Simulation summary

We ran rev-vdW-DF2 + harmonic transition-state theory on inward diffusion of H at the Si-terminated Mo3Si(110) surface (1.5 H atoms/nm², from its most stable site on the surface to that up to 2.15 Å deep, no tunneling) (remark: not checked against measurements) and found that its decimal logarithm of the rate constant k in reciprocal seconds at 200 °C is 2.8, its decimal logarithm of the rate constant k in reciprocal seconds at 300 °C is 4.5 and its decimal logarithm of the rate constant k in reciprocal seconds at 400 °C is 5.8.

When HfCl4 + CH3OH → Hf(CH3O)Cl3 + HCl (gas-phase protonolysis) is calculated with transition-state theory with Eckart tunneling on CCSD(T)//ωB97X-D3(BJ) (remark: the same calculation in ωB97M-V missed its lab check on rates; its basis overbinds saddles with such heavy atoms, so the barrier is probably too low), the log10 of the high-pressure-limit rate constant (cm³ molecule⁻¹ s⁻¹) at 100 °C is -13.6, the log10 of the high-pressure-limit rate constant (cm³ molecule⁻¹ s⁻¹) at 200 °C is -13.7, the log10 of the high-pressure-limit rate constant (cm³ molecule⁻¹ s⁻¹) at 300 °C is -13.6 and the log10 of the high-pressure-limit rate constant (cm³ molecule⁻¹ s⁻¹) at 400 °C is -13.6.